Computed values

| Crystal | Space group | Case | Theory | Remark | Result | measured |
|---|---|---|---|---|---|---|
| trigonal niobium tantalum carbide NbTa5C6 | P-3m1 | - | GGA-PBEsol | - | DOS within ~0.4 eV of EF 0.309 states/eV per atom | - |
| MgCoO2 | Pmn21 | - | r²SCAN | not the ground state | maximum spin magnetic moment on a single atom 2.451 μ_B | - |
| monoclinic MoW4Ge3Si7 | Cm | - | r²SCAN+SOC | doubtful: it includes the strain energy of another functional's geometry | formation energy -0.2 eV atom⁻¹ | - |
| tetragonal Fe2CoNi intermetallic | P4/mmm | - | rev-vdW-DF2 | - | computed energy gap 0.0 eV | - |
| trigonal TiPt4Te6Se4 | P3m1 | (0001) biaxial strain, ε = -1.2% | rev-vdW-DF2 | - | DOS within ~0.4 eV of EF 0.393 states/eV per atom; strain energy per atom 2.848 meV atom⁻¹; average of the two in-plane principal stresses (tension taken as positive) -1.673 GPa | - |
| monoclinic indium gallium aluminum arsenide InGa2Al2As5 | Cm | - | LDA | - | electron band mass 0.05 m0 | - |
| Pr3FeGeSi | Pnma | - | GGA-PBE | - | unit-cell edge length a 12.00 angstrom; b-axis length 4.288 angstrom; length of lattice vector c 11.66 angstrom | - |
| Nb4VSe8 | P63/mmc | at 4 GPa | PET-OMat-S (machine-learned potential) | - | cell volume per atom 20 A^3/atom | - |
| monoclinic In4Al2P3Sb3 | Cm | under uniaxial strain of +3.6% in the [100] direction, other dimensions fixed | r²SCAN | doubtful: the gap is so narrow that the bands may be crossed or inverted | computed energy gap 0.1 eV | - |
| beta-tin Si | I4_1/amd | - | GGA-PBE | - | crystallographic density Dx 3.037 g/cm3; average nearest-neighbour interatomic distance 2.494 angstrom; unit-cell edge length a 4.808 angstrom; length of lattice vector c 2.657 angstrom; minimum Si–neighbor distance d_min 2.494 angstrom | Si (phase not stated): density 2.33 g/cm³ (77 K) |
| monoclinic lanthanum yttrium lutetium oxide La2Y3LuO9 | Cm | (100) biaxial strain, ε = -2% | GGA-PBE | - | d_max from La to its first coordination shell 2.889 angstrom; out-of-plane strain ε⊥ for the (100) orientation 2.220 % | - |
| cubic KLaHfTiO6 | F-43m | at p = 12 GPa | HSE | - | computed minimum vertical band gap 4.043 eV | - |
| tetragonal ordered AgI0.5Br0.5 | P4/nmm | - | GGA-PBE | - | computed minimum vertical band gap 2.335 eV | - |
| VGe2Sb | R3m | - | GGA-PBE | - | DOS within ~0.2 eV of EF 0.842 states/eV per atom; ⟨vF⟩ 2.386 10⁵ m/s | - |
| hexagonal ordered Sn0.5Ge0.5 | P-6m2 | (11-20) biaxial strain, ε = +1% | GGA-PBEsol | - | computed energy gap 0.0 eV | - |
| hexagonal ordered Sn0.5Si0.5C | P6_3mc | (0001) biaxial strain, ε = -0.8% | PET-OMAD-S+D3(BJ) (machine-learned potential) | - | cell volume per atom 13 A^3/atom | - |